DFT results

r²SCAN+D3(BJ) predicts that rhombohedral As₄Se₃ (tetraarsenic triselenide) in R3̄m, no. 166 (-0.75% uniaxial strain along [1-100]) has a lowest optical phonon at the zone centre (negative if imaginary) of 24.79 cm⁻¹. r2SCAN predicts that monoclinic TlNaS₅ in Cm, no. 8 has a lowest optical phonon at the zone centre (negative if imaginary) of 41.95 cm⁻¹, a mean electronic relative permittivity of 5.144 and a long-wavelength refractive index (mean over directions) of 2.268. PBEsol predicts that tetragonal Al₂InN₃ in I4̄m2, no. 119 has a lowest optical phonon at the zone centre (negative if imaginary) of 155.6 cm⁻¹, a mean electronic relative permittivity of 5.658 and a long-wavelength refractive index (mean over directions) of 2.379. SG4 gives orthorhombic PtY in Cmcm, no. 63 a lowest optical phonon at the zone centre (negative if imaginary) of 78.52 cm⁻¹. HSE06 gives monoclinic CoCa₃C₄ in C2/m, no. 12 a lowest optical phonon at the zone centre (negative if imaginary) of 91.13 cm⁻¹. r2SCAN gives tetragonal In₆Zr₃HfMg₂ in I4mm, no. 107 (at 4.5 GPa) a lowest optical phonon at the zone centre (negative if imaginary) of 55.31 cm⁻¹. PBEsol predicts that tetragonal Au₂TiSc in P4/mmm, no. 123 has a lowest optical phonon at the zone centre (negative if imaginary) of 62.39 cm⁻¹. PBEsol predicts that orthorhombic Mn₂SnO₄ (manganese orthostannate) in Cmmm, no. 65 has a lowest optical phonon at the zone centre (negative if imaginary) of -32.86 cm⁻¹. PET-MAD-S 1.6 (machine-learned potential) predicts that orthorhombic Cu₃La₄Ge in Pmm2, no. 25 (+2.4% biaxial strain in the (001) plane) has a lowest optical phonon at the zone centre (negative if imaginary) of 43.06 cm⁻¹. PBEsol gives hexagonal Cu₃N (copper(I) nitride) in P6₃22, no. 182 a lowest optical phonon at the zone centre (negative if imaginary) of -47.75 cm⁻¹. GFN1-xTB (tight binding) predicts that Sn2Si3Ge3 in Pm (-1% uniaxial strain along [001]) has a lowest optical phonon at the zone centre (negative if imaginary) of 30.34 cm⁻¹. PBEsol predicts that cubic Co₄NiTi in F4̄3m, no. 216 has a lowest optical phonon at the zone centre (negative if imaginary) of 59.46 cm⁻¹. HSE06 gives rhombohedral AlGa₃BP₅ in R3m, no. 160 (-2.25% uniaxial strain along [11-20], other dimensions held) a lowest optical phonon at the zone centre (negative if imaginary) of 63.66 cm⁻¹. CHGNet 0.3.0 (machine-learned potential) gives monoclinic WAs₂ (tungsten diarsenide) in C2/m, no. 12 (+1% biaxial strain in the (001) plane) a lowest optical phonon at the zone centre (negative if imaginary) of 67.20 cm⁻¹. r2SCAN gives Sr3GeO in Pm-3m (on the lattice of Ca3GeO) a lowest optical phonon at the zone centre (negative if imaginary) of 62.70 cm⁻¹. PBEsol predicts that tetragonal MoHf₂Zr in P4/mmm, no. 123 has a lowest optical phonon at the zone centre (negative if imaginary) of 74.20 cm⁻¹. PBEsol gives monoclinic ordered Cu₅Sn₀.₅Ge₀.₅ in C2/m, no. 12 a lowest optical phonon at the zone centre (negative if imaginary) of 70.92 cm⁻¹. r2SCAN gives trigonal Cd₃S₂Te in P3m1, no. 156 a lowest optical phonon at the zone centre (negative if imaginary) of 28.08 cm⁻¹, a mean lattice thermal conductivity at 300 K of 4.601 W/(m K), a lattice thermal conductivity across the c axis at 300 K of 4.792 W/(m K) and a mean lattice thermal conductivity at 300 K with a single isotope of each element of 4.684 W/(m K). PBEsol gives triclinic RbB₃S₅ in P1, no. 1 a lowest optical phonon at the zone centre (negative if imaginary) of 61.03 cm⁻¹, a mean electronic relative permittivity of 4.280 and a long-wavelength refractive index (mean over directions) of 2.069. PET-OMat-S (machine-learned potential) predicts that SrPb2Br5Cl in Cm has a lowest optical phonon at the zone centre (negative if imaginary) of 19.70 cm⁻¹. HSE06 gives tetragonal BiZnO₂I in I4mm, no. 107 a lowest optical phonon at the zone centre (negative if imaginary) of 44.58 cm⁻¹. PBEsol predicts that tetragonal ordered Ta₀.₅Nb₀.₅Pd in P4mm, no. 99 (on the lattice of TaVPd2) has a lowest optical phonon at the zone centre (negative if imaginary) of 149.6 cm⁻¹. r2SCAN predicts that rhombohedral Al₂CO (aluminum monoxycarbide) in R3̄m, no. 166 (+3% biaxial strain in the (11-20) plane, other dimensions held) has a lowest optical phonon at the zone centre (negative if imaginary) of 135.2 cm⁻¹. PBEsol gives trigonal Mg₂BaP₂O₈ in P3̄, no. 147 a lowest optical phonon at the zone centre (negative if imaginary) of 61.39 cm⁻¹, a mean electronic relative permittivity of 2.505, a long-wavelength refractive index (mean over directions) of 1.583 and a birefringence (extraordinary less ordinary index) of 0.005. r2SCAN gives rhombohedral Ga₂InBN₄ in R3m, no. 160 a lowest optical phonon at the zone centre (negative if imaginary) of 41.66 cm⁻¹. PBEsol gives cubic MgSr₃O in Pm3̄m, no. 221 a lowest optical phonon at the zone centre (negative if imaginary) of 88.81 cm⁻¹, an electron-phonon coupling constant λ of 0.256 and an electrons' mean free path at 300 K of 6.643 nm. HSE06 predicts that cubic BiCu₄Pd in F4̄3m, no. 216 (on the lattice of PdCu4Sb) has a lowest optical phonon at the zone centre (negative if imaginary) of 66.16 cm⁻¹. r2SCAN predicts that rhombohedral Ga₃InP₃As in R3m, no. 160 (on the lattice of InGa3P3Sb) has a lowest optical phonon at the zone centre (negative if imaginary) of 53.14 cm⁻¹. HSE06 gives tetragonal CdHf₅ in P4/mmm, no. 123 a lowest optical phonon at the zone centre (negative if imaginary) of 59.29 cm⁻¹. rev-vdW-DF2 gives tetragonal SnSrTl₂Te₄ in I4̄2m, no. 121 a lowest optical phonon at the zone centre (negative if imaginary) of 17.67 cm⁻¹. LDA gives rhombohedral PbAl₂Br₆ in R3, no. 146 a lowest optical phonon at the zone centre (negative if imaginary) of 27.87 cm⁻¹. MACE-MPA-0+D3(BJ) (machine-learned potential) predicts that laitakarite (Bi4Se3) in R-3m (-4.5% uniaxial strain along [1-100], other dimensions held) has a lowest optical phonon at the zone centre (negative if imaginary) of 36.56 cm⁻¹.